GaB2N2P (P3m1, trigonal), on the lattice of AlB2N2P | r2SCAN0 | computed lowest direct bandgap 3.160 eV